Formula	Space group	Case	Method	Remark	Result
TiCl(NH2)(g) dissociating to TiCl(g) and NH2(g)	-	-	PBE0-D3(BJ)//ωB97X-D3(BJ)	not checked against measurements	BDE at 0 K 3.92 eV
gaseous W(NtBu)(NMe2)2	-	name: (tert-butylimido)bis(dimethylamido)tungsten	binary-encounter-Bethe (BEB) theory on Hartree-Fock orbitals with an ωB97M-V threshold	not checked against measurements; Hartree-Fock's electronic state may differ from DFT's	total electron impact ionisation cross-section at 8 eV 1.05 Å²; total electron impact ionisation cross-section at 10 eV 1.97 Å²; total electron impact ionisation cross-section at 12 eV 3.49 Å²; total electron impact ionisation cross-section at 15 eV 6.33 Å²; total electron impact ionisation cross-section at 20 eV 13.3 Å²; total electron impact ionisation cross-section at 30 eV 23.6 Å²
reaction HiPr-amd* → iPr-amd* + H* on Co/Si-terminated CoSi(100)	-	HiPr-amd: N,N'-diisopropylacetamidine, iPr-amd: N,N'-diisopropylacetamidinate	harmonic transition-state theory on rev-vdW-DF2	this method missed its lab check on barriers	log10 of the forward rate coefficient in s⁻¹ at 200 °C 8.0; log10 of the forward rate coefficient in s⁻¹ at 300 °C 9.1; log10 of the forward rate coefficient in s⁻¹ at 400 °C 9.8; log10 of the reverse rate constant in s⁻¹ at 300 °C, per site at unit coverages 4.9; log10 of the reactive sticking coefficient at 300 °C 0.0
amorphous SiO2 with 4.1 OH per nm²	-	reaction [C7H18NO2Si]* + Ru(tmm)(CO)3 → [C7H18NO2Si]Ru(tmm)(CO)2* + CO (Ru(tmm)(CO)3 = tricarbonyl(trimethylenemethane)ruthenium) at a full inhibitor layer of (3-aminopropyl)triethoxysilane (bound by APTES + H* → SiC7H18NO2* + C2H6O; 1.4 per nm²), less one molecule per cell,, 1.45 nm² cell, gas at 10 Pa	transition-state theory on ωB97M-V//r2SCAN+rVV10	not checked against measurements; an unconfirmed saddle; one patch of a glass that a learned potential made; the slab has a lower form; with estimated vibrations	log10(k/s⁻¹) from the adsorbed state at 250 °C -9.6
the reaction Al(CH3)BrCl* → AlBrCl* + CH3* on Al-terminated γ-TiAl(110)	-	-	optB88-vdW//rev-vdW-DF2	the same calculation in rev-vdW-DF2 missed its lab check	forward barrier E_a,fwd, referenced to the adsorbed reactant 0.36 eV; transition-state energy relative to the gas-phase reactant -1.40 eV
cubic germanium	Fd-3m	Sb substituting for Ge at the 90° Shockley partial, Burgers vector 1/6⟨112⟩, line along ⟨110⟩, glide plane (111), core structure: glide set, with the double-period reconstruction, one defect per 16.1 Å of line	HSE06 on r2SCAN geometries	the same calculation in r2SCAN missed its lab check in Si; an electronic state is unsure	defect–dislocation interaction energy at defect charge q = +1, with attraction counted as positive 0.21 eV
NbCl3⁻ formation by electron attachment to gas-phase NbCl4 with loss of a neutral chlorine atom	-	-	CCSD(T)//ωB97X-D3(BJ)	not checked against measurements	thermochemical threshold at 0 K 1.98 eV
Al(C2H5)3F adsorbed on RhAl(110) exposing both Al and Rh atoms	-	-	rev-vdW-DF2	a bond is so stretched that an adsorbate may be little more than its pieces	shortest Al–Rh bond length between adsorbate and surface 2.51 Å; shortest bond between an Al atom of the adsorbate and an Al atom of the surface 2.83 Å; shortest C–Rh bond length between adsorbate and surface 2.30 Å; shortest F–Al bond length between adsorbate and surface 1.91 Å; longest C-C bond length in the adsorbate 1.54 Å; maximum Al-C bond length within the adsorbate 2.47 Å